- t-WSi2(110)/Si-terminated 3C-SiC(111) coincidence interface containing interstitial N, one solute atom per 0.71 nm², with SiC strained -1.7% and -2.5% to fit a 4:9 surface-cell match at 0.2° rotation: DFT (PBEsol) (remark: the same calculation in r2SCAN missed its lab check; an idealized interface, with no sites tried inside the SiC; includes a transfer of charge that parted faces wouldn't have) effect of solute on work of separation, per solute atom, Rice-Wang (positive = cohesion-enhancing, negative = embrittling), SiC-side fracture surface carrying the solute -1.04 eV
- Al in place of one Mo atom in the top plane of the Mo(100) surface: r²SCAN+rVV10 on rescaled rev-vdW-DF2 geometries (remark: the same calculation in rev-vdW-DF2 missed its lab check on pure metals) energy to replace one molybdenum atom with aluminum using the elemental solids as reservoirs -1.60 eV, energy change on moving the impurity to this site from an equivalent site 4.6 Å below the surface -1.45 eV
- gas-phase reaction Al(CH3CH(CH3)O)(CH3)2 + SiH3OH → Al(OSiH3)(CH3)2 + CH3CH(CH3)OH, second reactant: a molecular model of a lone silanol, in its smallest model; surface modeled: silica: CCSD(T)//ωB97X-D3(BJ) (remark: not checked against measurements) molar reaction enthalpy Δ_rH at T = 298 K -24.7 kJ mol⁻¹
- an isolated pair of neutral Ne and Ni atoms, lowest electronic state found, head-on collision, by centre-of-mass energy: scalar-relativistic PBE0 (remark: not checked against measurements) minimum interatomic separation R_min in a collision at 1 eV 1.801 Å, minimum interatomic separation R_min in a collision at 3 eV 1.529 Å, minimum interatomic separation R_min in a collision at 10 eV 1.274 Å, minimum interatomic separation R_min in a collision at 30 eV 1.059 Å, minimum interatomic separation R_min in a collision at 100 eV 0.819 Å, minimum interatomic separation R_min in a collision at 300 eV 0.598 Å
- (OH + H)/AlN(10-10) (one Al-OH bond per top Al, one N-H bond per top N), Si atom (in C3H9Si; bonded to 3 C, and to O of the surface) of the adsorbed product of the step O-H* + SiMe3(NMe2) → O-SiMe3* + HNMe2, coverage = 1.08/nm2: HSE06 ΔSCF on r²SCAN+rVV10 geometries (remark: its lab check passed, but had no case like this; the surface is metastable, as it has a lower form; the product may have lower forms) Si 2p3/2 binding energy (referenced to the vacuum level of the adsorbate-free surface, calibrated to one measured line) 105.50 eV
- magnesia, substitutional Ni on the Mg site (NiMg), charge +2, defect conc. 1E20 cm-3, w/o free-carrier scattering: r²SCAN + T-matrix and Boltzmann transport (remark: this method missed its lab check on dopants that give free carriers; the defect's scattering is probably a little low) κ_lat at 300 K with boundary scattering (L = 20 nm) 16.9 W/m-K, κ_lat at 300 K with boundary scattering (L = 100 nm) 26.5 W/m-K, κ_lat at 300 K with boundary scattering (L = 1000 nm) 35.8 W/m-K
- 4H-silicon carbide, F-vacancy pair (F_i–v_Si), 4H polytype, charge 0, spin 3/2, on the hexagonal site of Si, about Cs symmetry, nucleus: C with 4 Si at 1.87 to 1.89 Å, 2.87 Å from the atom with the most spin, mean of 3 alike: HSE06 hybrid DFT (remark: a state with opposed spins is lower; not HSE06's ground state) smallest-magnitude principal value of the ¹³C hyperfine tensor 4.90 MHz, principal ¹³C hyperfine coupling constant of intermediate magnitude 4.99 MHz, A(¹³C) principal value (largest in magnitude) 8.92 MHz, core-polarization contribution to the ¹³C isotropic hyperfine coupling constant -1.19 MHz
- titanium (P63/mmc, No. 194), shear plane (0001), shear direction [1-100], remaining stresses zero: RPBE (remark: the same calculation in r2SCAN missed its lab check; in r2SCAN the structure is unstable, or nearly so, even before it's strained; sensitive to the electronic smearing; earlier instabilities weren't tested) theoretical shear strength at the first true-stress peak 5.45 GPa
- amorphous SiO2 film surface with an areal OH density of 4.1/nm², reaction O-H* + Ru(EtCp)2 → O-Ru(EtCp)* + EtCpH (Ru(EtCp)2 = bis(ethylcyclopentadienyl)ruthenium) at a full inhibitor layer of trimethoxy(phenyl)silane (bound by SiPh(OMe)3 + H* → SiC8H11O2* + CH4O; 2.1 per nm²), cell footprint 1.45 nm², gas pressure set to 10 Pa: transition-state theory on HSE06-D3(BJ)//r²SCAN+rVV10 (remark: not checked against measurements; one patch of a glass that a learned potential made; the slab has a lower form; with estimated vibrations) log10 of the net turnover frequency in s⁻¹ at 150 °C, neglecting competing reactions -33.6, log10 of the net turnover frequency in s⁻¹ at 250 °C, neglecting competing reactions -27.8, log10 of the net turnover frequency in s⁻¹ at 350 °C, neglecting competing reactions -23.8
- reaction Si2H6* → 2 SiH3* on Si-terminated C54-TiSi2(111): harmonic transition-state theory on RPBE//rev-vdW-DF2 (remark: no saddle, as the path falls straight to the products) lg(k_rev/s⁻¹) at 300 °C, site-normalised, unit coverages 4.5, log10 of the reactive sticking coefficient at 300 °C -12.1
- β-Ga2O3 (010) surface without adsorbates, surface Ga atom (bonded to 3 O, and to Cl of the adsorbate; 0.1 Å below the adsorbate-free surface's top heavy atom; one of 2 alike) beside the adsorbed product of the step MoO2Cl2 → MoO2Cl* + Cl*, coverage = 0.73/nm2: HSE06 ΔSCF on r²SCAN+rVV10 geometries (remark: its lab check passed, but had no case like this; the surface is metastable, as it has a lower form; the product may have lower forms) ΔBE(Ga 2p3/2) vs. the substrate peak 0.67 eV
- gas-phase reaction RhCl(cod) + NH3 → Rh(NH2)(cod) + HCl, cod: 1,5-cyclooctadiene: ωB97M(2)//PBE0-D3(BJ) (remark: not checked against measurements) ΔH(298 K) of reaction 127.9 kJ mol⁻¹
- gas-phase ion-pair formation e⁻ + Hf(MeCp)(NMe2) → Hf(NMe2)⁺ + MeCp⁻ + e⁻: r²SCAN-D4//ωB97X-D3(BJ) (remark: not checked against measurements; a ground state's spin is unsure) thermochemical threshold E_th(0 K) 8.47 eV
- Al0.25Ga0.75N grown pseudomorphically on GaN(0001), N atom (bonded to 1 H at 1.00 Å and 3 Ga at 1.95 to 1.96 Å; bonded to the added H; 1.2 Å into the GaN from the interface at the N face (000-1) of GaN) at interstitial H (charge +1; 0.2 Å into the GaN from the interface at the N face (000-1) of GaN) in a stack: r²SCAN ΔSCF on HSE06 geometries (remark: atoms' shifts narrowly missed their lab check; one small model of the interface; the alloy is an ordered stand-in) XPS binding-energy shift of N 1s from the same atom's defect-free value 1.26 eV
- gas-phase ion-pair formation e⁻ + Rh(NH2)(chd) → Rh(NH2)⁻ + chd⁺ + e⁻, chd: 1,3-cyclohexadiene: ωB97M-V//ωB97X-D3(BJ) (remark: not checked against measurements; the double hybrid and the other functionals disagree; spin-contaminated) thermochemical threshold E_th(0 K) 9.91 eV
- Rh(111) surface at 1/4 monolayer carbon coverage: DFT (PBEsol) (remark: the added element's arrangement is assumed) work function 5.70 eV